First-principles data

| crystal | space group | method | E_form [eV/atom] | measured |
|---|---|---|---|---|
| AuIn2 | Fm-3m | DFT (LDA) | -0.27 | formation enthalpy -18 kcal/mol (298.15 K) |